{"formula": "VW₂", "case": "slab model of the (001) surface, about 13 Å thick ({110} on the underlying cubic axes), with Cr for the outermost W", "xc": "DFT (PBEsol)", "mean NN distance [angstrom]": 2.439, "distance between the outermost atomic planes [angstrom]": 10.05, "first-neighbor distance from a substitutional site to the film's host atoms [angstrom]": 2.322}